DFT results

## an N dangling bond (backed by two Si) with added H near the interface of Si3N4 on the polar faces of Al0.25Ga0.75N, 3.3 Å into the amorphous Si3N4 from interface 1, the metal face, (0001), of Al0.25Ga0.75N against Si3N4
r²SCAN results
remark: one site in one model; the defect moves or rebonds away from this site; a lower structure may be missing; not checked against measurements
passivation reaction energy Er (products minus reactants) using H2 molecules as the reference, with the Fermi level halfway between the Al0.25Ga0.75N band edges: -1.37 eV

## aqueous cleavage of the Si-O bond of SiF3-OAl(OH)3⁻ (a cluster model of a silicate of Al) by F⁻, 1 M etchant, 3 more waters treated explicitly, associative channel
r2SCAN-D4/SMD//B3LYP-D4 results
remark: this method missed its lab check; continuum solvation is poor at so high a charge; includes the metal's uptake of water; the metal may hold too few waters; forms with a further bridge, which can be much lower, were left out
reactant-complex free energy at 25 °C, referenced to the free reactants: 28.7 kJ/mol
free-energy difference at 25 °C (first intermediate, an adduct, minus separated reactants): -2.9 kJ/mol
ΔG of TS2 vs. separated reactants (Si–O formation, 25 °C): 28.2 kJ/mol
ΔG(IM2) relative to isolated reactants (adduct, T = 25 °C): 19.3 kJ/mol
ΔG(TS3, 2 H transfers) vs. separated reactants at 25 °C: 32.3 kJ/mol
relative Gibbs energy of intermediate 3 (adduct, 25 °C, separated reactants = 0): 8.2 kJ/mol

## zinc-blende GaAs (F-43m), Na on Ga's site, charge -1, spin 1/2, about C3v symmetry, nucleus: Ga with 4 As at 2.41 to 2.47 Å, 6.71 Å from the atom with the most spin, mean of 3 alike
r2SCAN on HSE06 geometries results
spin density integrated over the atom's Voronoi cell: 0.004 electrons

## rutile GeO2 (P42/mnm), Ta on Ge's site, in its lowest form at each charge
DD-r2SCAN results
remark: the supercell may bias an open shell's anisotropy; not checked against measurements
P_min (q = 0), lowest principal value of the elastic dipole tensor Pij (P > 0 for expansion): 8.1 eV
middle principal value of the elastic dipole tensor Pij at q = 0 (positive = expands the crystal): 16.3 eV
largest eigenvalue of the defect force-dipole tensor at charge 0 (positive when the defect expands the lattice): 23.8 eV

## [TeO(C6H5O7)(OH)3]²⁻(aq), octahedral, singlet, ligand bound by 1 alcohol O and 1 carboxyl O, protonated at carboxyl O; ligand, in any protonation state: citrate
B3LYP-D4/C-PCM with no outer waters results
distance from the most positive H to its bonded O atom: 0.975 Å
zero-point energy correction: 423.9 kJ/mol
coordination number of the Te center: 6

## clean rutile SnO2(110), ordered monolayer of the sulfonic acid C8H18O3S (R-SO3H → RSO3* + H*, R = octyl, H* on a surface anion), 3.11 × 10¹⁴ molecules/cm², 2 per cell
rev-vdW-DF2 results
remark: this kind of calculation missed its lab check; sensitive to the slab's thickness; such tilts were far too large
average tail tilt angle from the surface normal: 58 deg

## a-Ga2O3, O atom (bonded to 3 Ga; 3.39 Å from the defect) at interstitial H (charge -1; as a hydroxyl; nearest metals Ga at 2.4 Å, Ga at 2.5 Å, Ga at 2.8 Å, Ga at 3.0 Å and Ga at 3.0 Å)
r²SCAN results
remark: not checked against measurements; a learned potential made the glass; metals trap two of the electrons; includes a lasting rearrangement of the glass; without the cell's charged background, about 0.2 eV higher per unit of positive charge; with the core hole its sign may differ
O 1s BE shift (initial state only) vs. mean O BE of the defect-free film: 0.96 eV
O 1s binding energy shift without final-state effects, relative to the same atom in the absence of the defect: 0.78 eV

## stibnite S3Sb2, Cu_i
r2SCAN+rVV10 results
nearest-neighbour Cu–S distance, charge state +3: 2.29 Å
nearest-neighbour Cu–S distance, charge state +1: 2.22 Å
nearest-neighbour Cu–S distance, charge state -1: 2.20 Å
nearest-neighbour Cu–S distance, charge state -3: 2.22 Å

## EtOH adsorbed on α-cristobalite SiO2(101) with 4.9 Cl per nm², coverage 0.61 per nm², intact
r2SCAN+rVV10 results
closest-contact distance between adsorbate O and surface Si atoms not bonded to each other: 3.05 Å

## reaction Mo(PhMe)2* → Mo(PhMe)* + PhMe* on Mo(110) precovered with 1.1 PhMe per nm², simulation cell of 1.75 nm² in the surface plane
RPBE//rev-vdW-DF2 results
remark: the barrier may be far too high, as the path may not begin at the reactant's lowest pose; the path may rise further; any barrier to entering the layer is left out; only an estimate, as no saddle converged
transition-state energy referenced to the vapor-phase reactant: 1.43 eV

## CH3CH(CH3)OH adsorbed on Ru(0001) precovered with 1.9 chd per nm², 1.59 nm² cell, chd: 1,3-cyclohexadiene
rev-vdW-DF2 results
net atoms-in-molecules (AIM) charge of the adsorbate: -0.03 e
work function shift upon adsorption: 0.00 eV
highest harmonic vibrational frequency of the adsorbate: 3327 cm^-1

## restructured form of amorphous Al2O3 with F, one impact of a neutral 25 eV Ar atom, 0° off-normal, 0 K slab, initial line of flight 0.41 Å from Al (z = 1.6 Å) and 1.94 Å from O (z = 0.8 Å), depth z positive into the slab from the outermost host atom
r2SCAN molecular dynamics results
remark: one trajectory, not a mean; a learned potential made the glass
distance from the projectile to the nearest atom at 55.7 fs: 2.65 Å
distance from the projectile to the nearest atom at 80.2 fs: 2.87 Å
distance from the projectile to the nearest atom at 103.1 fs: 2.96 Å
distance from the projectile to the nearest atom at 126.6 fs: 3.21 Å
distance from the projectile to the nearest atom at 174.5 fs: 3.50 Å
distance from the projectile to the nearest atom at 198.5 fs: 3.71 Å

## cubic O3Sc2 (Ia-3, #206), V_Sc-N_O complex, lowest-energy structure taken separately for each charge
HSE06 results
remark: an unsure charge correction; its two charges lie on unlike sites or axes; not checked against measurements
pressure coefficient of ε(+4/+2) − EV: -23 meV/GPa
shift per unit pressure of the (+4/+2) trap depth measured from the conduction band edge, EC − ET: 31 meV/GPa

## beta-Si3N4 (P63/m), C on Si's site next to Hf on Si's site, charge 0, atom: C with 3 N at 1.35 to 1.40 Å, part of the defect
r2SCAN ΔSCF results
remark: such values missed their lab check; less sure, as charge may have moved towards the hole
C 1s core-level shift with respect to C_Si in the 0 charge state: -0.58 eV
C 1s XPS shift due to final-state effects (referenced to carbon substituting for silicon in the 0 charge state): -0.16 eV

## SiMe2(NMe2)2 adsorbed on a free monolayer of WS2, associative (non-dissociative) adsorption at 0.72 nm⁻²
r2SCAN+rVV10 results
net QTAIM charge of the adsorbate: 0.01 e
adsorption-induced change in vacuum level, ΔE_vac: -0.21 eV

## reactant complex of the gas-phase reaction Mo((CH3)3CN)2(N(CH3)2)2 + SiH3OH → Mo((CH3)3CN)2(N(CH3)2)(OSiH3) + HN(CH3)2, singlet; second reactant: a molecular model of a lone silanol, in its smallest model; surface modeled: silica
r2SCAN-D4//ωB97X-D3(BJ) results
remark: not checked against measurements
H − H(separated reactants) at 298 K: -38.3 kJ/mol